MACE-MPA-0 (machine-learned potential) predicts that Zr₂RhCo [Cmcm] has a formation energy of -0.51 eV per atom.

DFT-PBEsol gives Cs₆K₄CuAgSb₄ [P2/m] a formation energy of -0.40 eV per atom.